According to r2SCAN, cubic YZrF6 (space group No. 225) (under uniaxial strain of +1% in the [110] direction) has a density of 3.107 g/cm³, a mean distance to the nearest neighbour of 2.109 Å, a shortest distance from Zr to its first shell of neighbours of 2.097 Å, a longest distance from Zr to its first shell of neighbours of 2.098 Å and a mean transverse strain of -0.533 %.
At the r²SCAN+D3(BJ) level, Sb2Se2Te (space group R-3m) (+3% shear strain between [11-20] and [0001]) (remark: without LO-TO splitting) shows a highest zone-center phonon frequency of 197 cm⁻¹.
According to r2SCAN, orthorhombic BaMg2SeS2 (space group No. 71) (under uniaxial strain of +1.5% in the [001] direction) has an energy relative to the unstrained cell of 1.405 meV/atom and a uniaxial stress, positive in tension of 1.225 GPa.
According to GAM, triclinic In5SnSb3Te (space group No. 1) (under uniaxial strain of -3.6% in the [010] direction) (remark: without LO-TO splitting) has a highest zone-center phonon frequency of 168 cm⁻¹.
At the HSE12s level, cubic SrAu5 (space group No. 216) shows a calculated band gap of 0.00 eV.
According to PBEsol, tetragonal AlNiCu4 (space group No. 123) (remark: doubtful: it relaxed to a cell whose proportions differ from the given one's by over 8%) has a lowest optical phonon at the zone centre (negative if imaginary) of 129.4 cm⁻¹.
At the PBEsol level, monoclinic ordered Cd0.25Hg0.5Zn0.25S (space group No. 8) (under uniaxial strain of -1% in the [100] direction) shows an energy relative to the unstrained cell of 0.532 meV/atom and a uniaxial stress, positive in tension of -0.724 GPa.
At the HSE12s level, AgAlTe2 (space group R-3m) (on the lattice of InAlTe2) shows a density of states within about 0.2 eV of the Fermi level of 0.206 states/eV per atom and a mean Fermi velocity of 4.309 10⁵ m/s.
According to r2SCAN, rhombohedral Pb3GeSi10 (space group No. 160) has a calculated band gap of 0.00 eV.
According to PBEsol, hexagonal Eu2PdCuP2 (space group No. 187) has a transverse speed of sound in a polycrystal of 2.535 km/s and an elastic Debye temperature of 313.7 K.
According to PET-OMat-S (machine-learned potential), tetragonal ZrTiAg (space group No. 107) (remark: without LO-TO splitting) has a highest zone-center phonon frequency of 247 cm⁻¹.
At the r2SCAN level, tetragonal Ti2Cu (space group No. 139) shows a resistivity times mean free path, ρλ (in the basal plane) of 15.26 10⁻¹⁶ Ω m² and a resistivity times mean free path, ρλ (along c) of 21.38 10⁻¹⁶ Ω m².
According to PET-OMat-S (machine-learned potential), tetragonal AgCuCdSiSe4 (space group No. 82) has a bulk modulus of 54 GPa.
At the PBEsol level, A15 V3Si (space group No. 223) (under uniaxial strain of -1% in the [110] direction) (remark: without LO-TO splitting) shows a highest zone-center phonon frequency of 363 cm⁻¹.
At the LDA level, hexagonal CsZnAs (space group No. 194) shows a hole mass (harmonic mean over directions) of 0.087 m_e, a shear modulus (Hill average) of 24.57 GPa, a Young's modulus (Hill average) of 60.66 GPa, an elastic constant C11 of 94.74 GPa and an elastic constant C12 of 30.60 GPa.
At the LDA level, trigonal Ta3NbVN5 (space group No. 156) shows a density of states within about 0.2 eV of the Fermi level of 0.086 states/eV per atom.
At the r2SCAN level, D022 ZrAl3 (space group No. 139) shows a density of 4.094 g/cm³, a mean distance to the nearest neighbour of 2.789 Å, a lattice constant a of 3.945 Å, a lattice constant c of 8.975 Å and a mean distance from the Zr site to its 12 nearest neighbours of 2.921 Å. As measured, ZrAl3 (tetragonal, I4/mmm) has a density of 4.1 g/cm³.
At the HSE06 level, trigonal GaAl5SbAs5 (space group No. 156) shows a calculated band gap of 0.93 eV.
At the DD-RSH-CAM level, monoclinic SrO2 (space group No. 15) (-2.25% (001) biaxial strain) shows a calculated band gap of 7.28 eV.
According to SevenNet-l3i5 (machine-learned potential), tetragonal LuZrTaO6 (space group No. 102) has a shear modulus (Hill average) of 84.45 GPa, a Young's modulus (Hill average) of 221.2 GPa, an elastic constant C11 of 240.1 GPa, an elastic constant C12 of 171.4 GPa, an elastic constant C13 of 134.6 GPa and an elastic constant C33 of 407.1 GPa.
According to PBEsol, tetragonal Ag2ScGe (space group No. 123) has a formation energy of -0.32 eV per atom.
According to LDA, monoclinic PdPbS4 (space group No. 12) has a volume of 19.7 Å³ per atom.
At the SevenNet-0 (machine-learned potential) level, tetragonal ScAl2N3 (space group No. 119) shows a bulk modulus of 186 GPa.
At the r2SCAN level, Sc3In4Si2 (space group P-62m) shows a volume of 21.1 Å³ per atom.
According to evGW0@r²SCAN, kesterite-type Cu2ZnSiTe4 has a calculated band gap of 1.06 eV. When Cu2ZnSiTe4 (tetragonal, I-42m) is measured, the band gap is 1.47 eV.
According to HSE06, monoclinic NaIrSeS (space group No. 8) has a highest zone-centre vibration of the computed cell of 320.6 cm⁻¹ and an energy of mixing from NaIrS2 and NaIrSe2 in the R-3m structure of 10.33 meV/atom.
At the r2SCAN level, Ti5AlC2 (space group P-6m2) shows a density of 4.297 g/cm³, a mean distance to the nearest neighbour of 2.307 Å, a lattice constant a of 3.034 Å, a lattice constant c of 14.07 Å and a mean distance from the Ti site to its first shell of neighbours of 2.553 Å.
According to PET-OMAD-S (machine-learned potential), Na3As-type Li3P (remark: without LO-TO splitting) has a highest zone-center phonon frequency of 485 cm⁻¹.
At the PBEsol level, orthorhombic Hf2NbNi6Ga3 (space group No. 71) (remark: doubtful: the cell and its end members may not have kept one structure) shows an energy of mixing from NbNi2Ga and HfNi2Ga in the Fm-3m structure of -4.985 meV/atom.
At the optB88-vdW level, rhombohedral Ba2AuN (space group No. 160) (remark: doubtful: it includes the strain energy of another functional's geometry) shows a formation energy of -0.89 eV per atom.
At the r2SCAN level, ZrTi3Mo6Cr2 (space group R3m) shows a volume of 16.3 Å³ per atom.
At the HSE06 level, monoclinic MgAg2SiSe2S2 (space group No. 7) shows a calculated band gap of 2.40 eV.